Within DFT (r2SCAN), slip by 1/6[11-2] on (111) in Au in Fm-3m (under 2% compressive biaxial strain in the plane) (remark: not checked against measurements) is found to have a unstable stacking fault energy (relaxed only along the normal) of 36.4 mJ/m², a fraction of the slip at the energy's maximum (relaxed only along the normal) of 0.5, a greatest restoring stress (relaxed only along the normal) of 0.71 GPa and a fault energy after the whole slip (relaxed only along the normal) of 10.3 mJ/m².
Within PBEsol on r2SCAN geometries, slip by 1/2[1-10] on the (110) plane in cubic HfN in Fm-3m (3% compressive strain normal to the plane, including the work done against the constant normal stress) (remark: not checked against measurements) is found to have a unstable stacking fault energy (relaxed only along the normal) of 2132 mJ/m².
Slip by 1/3[-12-10] on the (10-11) plane in hexagonal Mg in P6₃/mmc was studied in LDA on r2SCAN geometries (remark: not checked against measurements), where its unstable stacking fault energy (relaxed only along the normal) equals 337 mJ/m².
Slip by [010] on (001) in RhSi in P213 (between atomic planes 1.43 Å apart) was studied in DFT (r2SCAN) (remark: not checked against measurements), where its unstable stacking fault energy (relaxed only along the normal) equals 1113 mJ/m², its fraction of the slip at the energy's maximum (relaxed only along the normal) equals 0.28 and its greatest restoring stress (relaxed only along the normal) equals 14.65 GPa.